Computed values

crystal & case & theory & remark & result \\
\hline
perovskite-type SrTiO3/SrHfO3 superlattice with (110) interfaces & 2 and 2 cation planes in turn, stress-free, space group Pc, pseudocubic axes a ≤ b & PBEsol on r2SCAN+rVV10 geometries & not checked against measurements & mean Born effective charge of Sr along a 2.52 e; mean Born effective charge of Sr along b 2.52 e; mean Born effective charge of Sr along c 2.53 e; mean Born effective charge of Ti along a 6.26 e; mean Born effective charge of Ti along b 6.26 e; mean Born effective charge of Ti along c 5.60 e \\
perovskite-phase SrHfO3 with Sn occupying 2 of the Hf sites in 8 formula units & one quasi-random cell, stress-free, space group P21/m, pseudocubic axes a ≤ b ≤ c & PBEsol on r2SCAN+rVV10 geometries & not checked against measurements & mean Born effective charge of Sr along a 2.47 e; mean Born effective charge of Sr along b 2.54 e; mean Born effective charge of Sr along c 2.53 e; mean Born effective charge of Sn along a 4.37 e; mean Born effective charge of Sn along b 4.44 e; mean Born effective charge of Sn along c 4.50 e \\